| Crystal | System | Theory | Remark | ETS (vs. free gas + empty glass) [eV] | Barrier to reaction from the molecule's energetically most favourable state beside the bond [eV] |
|---|---|---|---|---|---|
| amorphous La2Si2O7 | reaction Si-O + H2 → Si-H + H-O of one molecule with one Si-O bond, at one 1.59 Å bond picked for a low transition state, with the attacked Si bonded to 4 O, and the leaving O to 1 Si and 2 La at angles of 94° and 114° to the bond | rev-vdW-DF2 on r2SCAN+rVV10 geometries | barely checked against measurements; a learned potential made the glass; other bonds change too; probably about 0.2 eV too low, to judge by coupled cluster on molecules; the search is unsure in glasses with a metal; the attacked bond doesn't fully break | 1.30 | 1.33 |
| porous organosilicate glass (SiCOH) with two methyl groups to three Si (modelled as Si27C18O45H54) | reaction Si-CH3 + CH3OH → Si-OCH3 + CH4 of one molecule with one Si-CH3 bond, at one 1.84 Å bond picked as typical, with the attacked Si bonded to 3 O and 1 C, and the leaving C to 3 H and 1 Si at angles of 111°, 111° and 111° to the bond | PBE0-D3(BJ) on r2SCAN+rVV10 geometries | barely checked against measurements; the glass is a bond-switching model; probably about 0.2 eV too low, to judge by coupled cluster on molecules | 1.79 | 2.26 |